α-tin monoxide (P4/nmm), Te-for-Sn substitution (Te_Sn), on 1 of 16 sublattice sites; DFT (r2SCAN); average DOS within approximately ±0.4 eV of the Fermi level 0.056 states/eV per atom
BaPdAlSi2 (I-4m2), (100)-oriented surface, d_slab = 8.6 Å; DFT (r2SCAN); calculated E_gap 0.00 eV
Ca3PdGa3Ge2 (P-62m), (10-10)-oriented surface, d_slab = 17.9 Å; MACE-MPA-0 (machine-learned potential); surface energy 0.81 J m-2
Ta8Pd (I4/mmm), (100)-oriented surface, d_slab = 14.4 Å; HISS; average DOS within approximately ±0.2 eV of the Fermi level 0.682 states/eV per atom
Mn2Ag2AsS6 (C2/m), (110) surface, 5.1 Å film; DFT-PBEsol (remark: not the ground state); total magnetic moment per atom 0.64 μB per atom
PdNi2Si3 (P4mm); MS-B86bl; average DOS within approximately ±0.4 eV of the Fermi level 0.293 states/eV per atom
Ga5AlP5As (P1), N-for-P substitution (N_P) (site 4 of 5), on 1 of 10 sublattice sites; optB88-vdW; calculated highest occupied to lowest unoccupied eigenvalue gap 0.047 eV
epsilon-molybdenum trioxide, Ge-for-Mo substitution (Ge_Mo), on 1 of 8 sublattice sites; hybrid DFT (HSE06); calculated widest DOS gap near the Fermi level E_F 2.610 eV; calculated highest occupied to lowest unoccupied eigenvalue gap 2.610 eV; total spin magnetic moment of the cell 2 μ_B; maximum atom-resolved spin moment 1.103 μ_B; vs measured: undoped MoO3 (Pnma): band gap = 2.9 eV (direct)